formula & space group & system & theory & density of states within about 0.4 eV of the Fermi level [states/eV per atom] \\
\hline
HfSnS2Te2 & P3m1 & Bi substituting for Te (site 4 of 4), 1 in 12 & HISS & 0.216 \\